Calculations on amorphous Al-Sr-O (cation ratio Al:Sr = 72:28) with r2SCAN+rVV10 (remark: a learned potential made the glass) yield a harmonic heat capacity (500 K) of 0.766 J/(g K) and a harmonic heat capacity (600 K) of 0.801 J/(g K). Calculations on amorphous Al27.5Hf12.4O48.1N12 with r2SCAN+rVV10 (remark: a learned potential made the glass) yield a harmonic heat capacity (100 K) of 0.145 J/(g K), a harmonic heat capacity (150 K) of 0.238 J/(g K), a harmonic heat capacity (200 K) of 0.320 J/(g K), a harmonic heat capacity (250 K) of 0.386 J/(g K), a harmonic heat capacity (300 K) of 0.437 J/(g K) and a harmonic heat capacity (400 K) of 0.506 J/(g K). With r2SCAN+rVV10, we obtain for amorphous Si-La-P-O (cation ratio Si:La:P = 50:39:11) (remark: a learned potential made the glass) a harmonic heat capacity (500 K) of 0.586 J/(g K) and a harmonic heat capacity (600 K) of 0.615 J/(g K). With DFT-r2SCAN, we obtain for amorphous iron-cobalt-boron-phosphorus (48 at.% Fe, 17 at.% Co, 14 at.% B and 21 at.% P) (remark: a learned potential made the glass) a harmonic heat capacity (100 K) of 0.238 J/(g K), a harmonic heat capacity (150 K) of 0.345 J/(g K), a harmonic heat capacity (200 K) of 0.410 J/(g K), a harmonic heat capacity (250 K) of 0.451 J/(g K), a harmonic heat capacity (300 K) of 0.478 J/(g K) and a harmonic heat capacity (400 K) of 0.509 J/(g K). Calculations on amorphous germanium-arsenic-tellurium-selenium (44 at.% Ge, 8 at.% As, 24 at.% Te and 24 at.% Se) with r2SCAN+rVV10 (remark: a learned potential made the glass) yield a harmonic heat capacity (500 K) of 0.280 J/(g K) and a harmonic heat capacity (600 K) of 0.282 J/(g K). Calculations on amorphous Fe75B15Hf10 with DFT-r2SCAN (remark: a learned potential made the glass) yield a harmonic heat capacity (500 K) of 0.383 J/(g K) and a harmonic heat capacity (600 K) of 0.388 J/(g K). Calculations on amorphous Hf-Mg-O (cation ratio Hf:Mg = 75:25) with r2SCAN+rVV10 (remark: a learned potential made the glass) yield a harmonic heat capacity (500 K) of 0.365 J/(g K) and a harmonic heat capacity (600 K) of 0.377 J/(g K). Calculations on an amorphous solid of 63.4% SiO2, 36.6% SrO by moles with r2SCAN+rVV10 (remark: a learned potential made the glass) yield a harmonic heat capacity (100 K) of 0.252 J/(g K), a harmonic heat capacity (150 K) of 0.363 J/(g K), a harmonic heat capacity (200 K) of 0.449 J/(g K), a harmonic heat capacity (250 K) of 0.519 J/(g K), a harmonic heat capacity (300 K) of 0.575 J/(g K) and a harmonic heat capacity (400 K) of 0.659 J/(g K). Calculations on amorphous In11Sn7S82 with r2SCAN+rVV10 (remark: a learned potential made the glass) yield a harmonic heat capacity (500 K) of 0.506 J/(g K) and a harmonic heat capacity (600 K) of 0.513 J/(g K). With r2SCAN+rVV10, we obtain for amorphous Sn-Ga-O (cation ratio Sn:Ga = 71:29) (remark: a learned potential made the glass) a harmonic heat capacity (100 K) of 0.163 J/(g K), a harmonic heat capacity (150 K) of 0.246 J/(g K), a harmonic heat capacity (200 K) of 0.311 J/(g K), a harmonic heat capacity (250 K) of 0.361 J/(g K), a harmonic heat capacity (300 K) of 0.397 J/(g K) and a harmonic heat capacity (400 K) of 0.444 J/(g K). Calculations on amorphous Ni50B25W17Ta8 with DFT-r2SCAN (remark: a learned potential made the glass) yield a harmonic heat capacity (100 K) of 0.150 J/(g K), a harmonic heat capacity (150 K) of 0.203 J/(g K), a harmonic heat capacity (200 K) of 0.237 J/(g K), a harmonic heat capacity (250 K) of 0.258 J/(g K), a harmonic heat capacity (300 K) of 0.273 J/(g K) and a harmonic heat capacity (400 K) of 0.291 J/(g K). With r2SCAN+rVV10, we obtain for amorphous As39Se52Te9 (remark: a learned potential made the glass) a harmonic heat capacity (100 K) of 0.218 J/(g K), a harmonic heat capacity (150 K) of 0.257 J/(g K), a harmonic heat capacity (200 K) of 0.276 J/(g K), a harmonic heat capacity (250 K) of 0.285 J/(g K), a harmonic heat capacity (300 K) of 0.291 J/(g K) and a harmonic heat capacity (400 K) of 0.297 J/(g K). With r2SCAN+rVV10, we obtain for amorphous La32.7Mg10.9O49N7.3 (remark: a learned potential made the glass) a harmonic heat capacity (100 K) of 0.182 J/(g K), a harmonic heat capacity (150 K) of 0.258 J/(g K), a harmonic heat capacity (200 K) of 0.310 J/(g K), a harmonic heat capacity (250 K) of 0.345 J/(g K), a harmonic heat capacity (300 K) of 0.368 J/(g K) and a harmonic heat capacity (400 K) of 0.395 J/(g K). With r2SCAN+rVV10, we obtain for amorphous indium-antimony-tellurium (11 at.% In, 12 at.% Sb and 77 at.% Te) (remark: a learned potential made the glass) a harmonic heat capacity (500 K) of 0.197 J/(g K) and a harmonic heat capacity (600 K) of 0.198 J/(g K). Calculations on amorphous Zr51Bi30Ti19 oxide with r2SCAN+rVV10 (remark: a learned potential made the glass) yield a harmonic heat capacity (500 K) of 0.434 J/(g K) and a harmonic heat capacity (600 K) of 0.447 J/(g K). Calculations on amorphous La31Ge27Ti27Ta15 oxide with r2SCAN+rVV10 (remark: a learned potential made the glass) yield a harmonic heat capacity (100 K) of 0.177 J/(g K), a harmonic heat capacity (150 K) of 0.261 J/(g K), a harmonic heat capacity (200 K) of 0.325 J/(g K), a harmonic heat capacity (250 K) of 0.373 J/(g K), a harmonic heat capacity (300 K) of 0.409 J/(g K) and a harmonic heat capacity (400 K) of 0.456 J/(g K). Calculations on amorphous germanium-tellurium-selenium (22 at.% Ge, 55 at.% Te and 23 at.% Se) with r2SCAN+rVV10 (remark: a learned potential made the glass) yield a harmonic heat capacity (100 K) of 0.183 J/(g K), a harmonic heat capacity (150 K) of 0.209 J/(g K), a harmonic heat capacity (200 K) of 0.221 J/(g K), a harmonic heat capacity (250 K) of 0.227 J/(g K), a harmonic heat capacity (300 K) of 0.230 J/(g K) and a harmonic heat capacity (400 K) of 0.234 J/(g K). Calculations on amorphous Si21Ca16B4.1O48.3N10.6 with r2SCAN+rVV10 (remark: a learned potential made the glass) yield a harmonic heat capacity (500 K) of 0.928 J/(g K) and a harmonic heat capacity (600 K) of 0.979 J/(g K). With r2SCAN+rVV10, we obtain for amorphous Si37.2O39.6N23.2 (remark: a learned potential made the glass) a harmonic heat capacity (100 K) of 0.212 J/(g K), a harmonic heat capacity (150 K) of 0.364 J/(g K), a harmonic heat capacity (200 K) of 0.498 J/(g K), a harmonic heat capacity (250 K) of 0.615 J/(g K), a harmonic heat capacity (300 K) of 0.713 J/(g K) and a harmonic heat capacity (400 K) of 0.864 J/(g K). With r2SCAN+rVV10, we obtain for amorphous B-Si-Ti-O (cation ratio B:Si:Ti = 54:31:15) (remark: a learned potential made the glass) a harmonic heat capacity (500 K) of 1.04 J/(g K) and a harmonic heat capacity (600 K) of 1.12 J/(g K). Calculations on amorphous antimony-selenium (39 at.% Sb and 61 at.% Se) with r2SCAN+rVV10 (remark: a learned potential made the glass) yield a harmonic heat capacity (100 K) of 0.201 J/(g K), a harmonic heat capacity (150 K) of 0.230 J/(g K), a harmonic heat capacity (200 K) of 0.242 J/(g K), a harmonic heat capacity (250 K) of 0.248 J/(g K), a harmonic heat capacity (300 K) of 0.252 J/(g K) and a harmonic heat capacity (400 K) of 0.256 J/(g K). Calculations on amorphous Zn69W19Sn12 oxide with r2SCAN+rVV10 (remark: a learned potential made the glass) yield a harmonic heat capacity (500 K) of 0.473 J/(g K) and a harmonic heat capacity (600 K) of 0.488 J/(g K). With r2SCAN+rVV10, we obtain for amorphous silicon-tellurium-sulfur (46 at.% Si, 31 at.% Te and 23 at.% S) (remark: a learned potential made the glass) a harmonic heat capacity (100 K) of 0.212 J/(g K), a harmonic heat capacity (150 K) of 0.273 J/(g K), a harmonic heat capacity (200 K) of 0.315 J/(g K), a harmonic heat capacity (250 K) of 0.343 J/(g K), a harmonic heat capacity (300 K) of 0.361 J/(g K) and a harmonic heat capacity (400 K) of 0.383 J/(g K). Calculations on amorphous Ta-Si-Hf-Al-O (cation ratio Ta:Si:Hf:Al = 54:18:17:11) with r2SCAN+rVV10 (remark: a learned potential made the glass) yield a harmonic heat capacity (500 K) of 0.400 J/(g K) and a harmonic heat capacity (600 K) of 0.417 J/(g K). Calculations on amorphous cobalt-molybdenum-phosphorus (69 at.% Co, 7 at.% Mo and 24 at.% P) with DFT-r2SCAN (remark: a learned potential made the glass) yield a harmonic heat capacity (500 K) of 0.436 J/(g K) and a harmonic heat capacity (600 K) of 0.442 J/(g K). With r2SCAN+rVV10, we obtain for amorphous Si-Sr-Al-O (cation ratio Si:Sr:Al = 57:24:19) (remark: a learned potential made the glass) a harmonic heat capacity (100 K) of 0.254 J/(g K), a harmonic heat capacity (150 K) of 0.376 J/(g K), a harmonic heat capacity (200 K) of 0.476 J/(g K), a harmonic heat capacity (250 K) of 0.557 J/(g K), a harmonic heat capacity (300 K) of 0.624 J/(g K) and a harmonic heat capacity (400 K) of 0.723 J/(g K). Calculations on amorphous IZO (In:Zn = 51:49) with r2SCAN+rVV10 (remark: a learned potential made the glass) yield a harmonic heat capacity (500 K) of 0.466 J/(g K) and a harmonic heat capacity (600 K) of 0.478 J/(g K). With r2SCAN+rVV10, we obtain for amorphous Al70Hf22Si8 oxynitride with 34% N (remark: a learned potential made the glass) a harmonic heat capacity (500 K) of 0.613 J/(g K) and a harmonic heat capacity (600 K) of 0.644 J/(g K). Calculations on amorphous Al57Si33Y10 oxide with r2SCAN+rVV10 (remark: a learned potential made the glass) yield a harmonic heat capacity (500 K) of 0.903 J/(g K) and a harmonic heat capacity (600 K) of 0.953 J/(g K). With r2SCAN+rVV10, we obtain for amorphous Si28Sr26Al23Zr23 oxide (remark: a learned potential made the glass) a harmonic heat capacity (100 K) of 0.224 J/(g K), a harmonic heat capacity (150 K) of 0.334 J/(g K), a harmonic heat capacity (200 K) of 0.421 J/(g K), a harmonic heat capacity (250 K) of 0.490 J/(g K), a harmonic heat capacity (300 K) of 0.544 J/(g K) and a harmonic heat capacity (400 K) of 0.618 J/(g K). With r2SCAN+rVV10, we obtain for amorphous Si-B-Mg-O (cation ratio Si:B:Mg = 56:32:12) (remark: a learned potential made the glass) a harmonic heat capacity (500 K) of 1.05 J/(g K) and a harmonic heat capacity (600 K) of 1.12 J/(g K). With r2SCAN+rVV10, we obtain for amorphous As39Sb16Ge8Te37 (remark: a learned potential made the glass) a harmonic heat capacity (500 K) of 0.242 J/(g K) and a harmonic heat capacity (600 K) of 0.243 J/(g K).